Calculated properties

We ran r2SCAN on MgCu2 (P63/mmc) and found that its cell parameter a is 4.943 angstrom and its lattice parameter c is 7.967 angstrom.